| compound | symmetry | case | theory | remark | result |
|---|---|---|---|---|---|
| monoclinic Sc3AlO6 | No. 8 | -0.8% uniaxial strain along [010] | PET-OMAD-S (machine-learned potential) | - | strain-induced change in total energy 0.622 meV per atom; axial stress under uniaxial loading (tensile positive) -2.256 GPa |
| tetragonal Al2Rh | No. 123 | - | r2SCAN | - | average volume per atom 16.8 A^3/atom |
| Y2InGaO6 | P-6m2 | at 16 GPa | PBEsol | - | unit cell dimension a 3.495 Å; c-axis length 11.44 Å; mass density 6.289 g/cm³; average nearest-neighbour interatomic distance 2.004 Å; smallest first-neighbour distance of yttrium 2.212 Å; first-shell Y bond distance (max.) 2.228 Å |
| CdMgBr2I2 | Pmm2 | - | PBE+D3(BJ) | doubtful | hole conductivity effective mass (directional harmonic mean) 1.281 m₀ |